{"formula": "SrRuPF", "sg": "P4/nmm, tetragonal", "xc": "PBEsol+DMFT", "largest lasting moment of a d shell in the paramagnet [μB]": 0.000, "largest instantaneous moment of a d shell [μB]": 1.416, "mass enhancement of the quasiparticles": 1.092}
{"formula": "Ti₃VN₂", "sg": "Imma, orthorhombic", "xc": "PBEsol+DMFT", "largest lasting moment of a d shell in the paramagnet [μB]": 0.264, "largest instantaneous moment of a d shell [μB]": 1.919, "mass enhancement of the quasiparticles": 1.257}
{"formula": "(110)-oriented MnRhNiAl surface", "sg": "F4̄3m, cubic", "case": "4.1 Å film", "xc": "PBEsol+DMFT", "largest lasting moment of a d shell in the paramagnet [μB]": 3.885, "largest instantaneous moment of a d shell [μB]": 3.987}
{"formula": "ordered WVS₂.₅Te₁.₅", "sg": "Pm, monoclinic", "xc": "PBEsol+DMFT", "largest lasting moment of a d shell in the paramagnet [μB]": 0.442, "largest instantaneous moment of a d shell [μB]": 1.884}
{"formula": "Fe5Co3B8", "sg": "Pmm2", "case": "Mn substituting for Fe (site 2 of 5), 20% Mn", "xc": "PBEsol+DMFT", "largest lasting moment of a d shell in the paramagnet [μB]": 0.983, "largest instantaneous moment of a d shell [μB]": 2.092}
{"formula": "ErCo₂Si₂", "sg": "I4/mmm, tetragonal", "case": "Al_Si center, 25% Al", "xc": "PBEsol+DMFT", "largest lasting moment of a d shell in the paramagnet [μB]": 0.086, "largest instantaneous moment of a d shell [μB]": 1.367}
{"formula": "Ta₂VCo₃", "sg": "P6₃/mmc, hexagonal", "xc": "PBEsol+DMFT", "largest lasting moment of a d shell in the paramagnet [μB]": 0.161, "largest instantaneous moment of a d shell [μB]": 1.835, "mass enhancement of the quasiparticles": 1.216}
{"formula": "TiVMo₂O₆", "sg": "R3, rhombohedral", "case": "Nb_Ti center, 1 in 4", "xc": "PBEsol+DMFT", "largest lasting moment of a d shell in the paramagnet [μB]": 2.069, "largest instantaneous moment of a d shell [μB]": 2.474}
{"formula": "CoMnVS₄", "sg": "Cm, monoclinic", "xc": "PBEsol+DMFT", "largest lasting moment of a d shell in the paramagnet [μB]": 1.002, "largest instantaneous moment of a d shell [μB]": 2.060, "mass enhancement of the quasiparticles": 2.110}
{"formula": "cubic BaFeO₃", "case": "Zr_Ba center, 1 in 8", "xc": "PBEsol+DMFT", "largest lasting moment of a d shell in the paramagnet [μB]": 3.960, "largest instantaneous moment of a d shell [μB]": 4.091}
{"formula": "(112̄0)-oriented Cr₄AuGaC₂ surface", "sg": "P6̄m2, hexagonal", "case": "4.3 Å film", "xc": "PBEsol+DMFT", "largest lasting moment of a d shell in the paramagnet [μB]": 1.356, "largest instantaneous moment of a d shell [μB]": 2.368, "mass enhancement of the quasiparticles": 2.089}
{"formula": "D03 Fe3Ga", "sg": "Fm-3m", "case": "Si substituting for Fe (next to 8 Fe), 4.17% Si", "xc": "PBEsol+DMFT", "largest lasting moment of a d shell in the paramagnet [μB]": 2.266, "largest instantaneous moment of a d shell [μB]": 2.571}